DFT results

With transition-state theory on ωB97M-V//r2SCAN+rVV10, we obtain for the reaction O-H* + Ru(tmm)(CO)3 → O-Ru(CO)3(tmm·H)* (Ru(tmm)(CO)3 = tricarbonyl(trimethylenemethane)ruthenium) at a full inhibitor layer of CF3COOH (bound by CF3COOH + OH* → C2O2F3* + H2O; 3.4 per nm²), less one molecule per cell, on amorphous SiO₂ with 4.1×10¹⁴ OH/cm² (1.45 nm² cell, gas at 10 Pa) (remark: not checked against measurements; from a constrained structure, not a true saddle; one patch of a glass that a learned potential made; the slab has a lower form; with estimated vibrations) an Ea(from adsorbed state, 250 °C) in the Arrhenius rate law of 1.29 eV, a log10 of the first-order rate constant for reaction of the adsorbed species, in s⁻¹, at 250 °C of -0.5, a log10 of the rate constant of the reverse reaction in s⁻¹ at 250 °C of 2.9 and a log10 of the site-normalized forward reaction rate in s⁻¹ at 250 °C, treating the reaction as irreversible of -8.5.